Mg6 O8 Sn1 (Fm-3m), -1.5% biaxial strain in the (001) plane | MS0 | conduction-band effective mass: 0.36 m_0
Cd4 S1 Se4 Sn1 (R3m) | LDA | average DOS within approximately ±0.2 eV of the Fermi level: 0.114 states/eV per atom
hafnium indium carbide MAX phase (P63/mmc), -2% uniaxial strain along [1-100] | PBEsol | cell volume per atom: 17.0 Å³ per atom
CuAl3P2S2 (P-4m2) | MACE-MPA-0 (machine-learned potential) | lowest zone-center optical phonon frequency (negative if imaginary): 70.04 cm^-1